Computed values

Ca2ZnSbP (P21/m) / r2SCAN+rVV10 and r2SCAN / mean energy of the longitudinal polar phonons: 28 meV
KNaGeO3 (Pna21) / DFT-r2SCAN / rms vibrational amplitude of potassium along a single axis at T = 298 K: 0.134 Å / rms vibrational amplitude of sodium along a single axis at T = 298 K: 0.112 Å / rms vibrational amplitude of germanium along a single axis at T = 298 K: 0.083 Å / rms vibrational amplitude of oxygen along a single axis at T = 298 K: 0.115 Å
OsOCl2 (Immm) / r2SCAN+rVV10 / gravimetric heat capacity at constant volume (298 K): 0.298 J/(g K)
Ba3CaPdO6 (R-3c) / DFT-r2SCAN / vibrational free energy at 50 K: 50 meV per atom / vibrational free energy at 100 K: 48 meV per atom / vibrational free energy at 200 K: 35 meV per atom / vibrational free energy at 298 K: 14 meV per atom / vibrational free energy at 600 K: -91 meV per atom / vibrational free energy at 1000 K: -287 meV per atom